Simulation summary

1. monoclinic As5SY6 (C2/m): SCAN+rVV10 (remark: doubtful: it includes the strain energy of another functional's geometry) formation energy -1.91 eV per atom
2. orthorhombic FeLuMo (Imma): SevenNet-0 (machine-learned potential) formation energy -0.12 eV per atom
3. tetragonal GeNi9Pt2 (I4/mmm), ordered, space group I4/mmm, 67% unlike pairs: r²SCAN+rVV10 (remark: doubtful: it includes the strain energy of another functional's geometry) formation energy -0.13 eV per atom
4. tetragonal Ag2GeMgS4 (I-42m): AM05 formation energy -0.47 eV per atom
5. cubic barium metaplumbate: DFT (PBEsol) formation energy -1.76 eV per atom
6. tetragonal Se3Sr4Te (I4/mmm): AM05 (remark: doubtful: it includes the strain energy of another functional's geometry) formation energy -1.92 eV per atom
7. trigonal NbS6Se4Sn4 (P3m1): DFT (r2SCAN) (remark: doubtful: it includes the strain energy of another functional's geometry) formation energy -0.56 eV per atom
8. monoclinic Cd3O8Si2Sn (C2/m): SevenNet-l3i5 (machine-learned potential) formation energy -1.72 eV per atom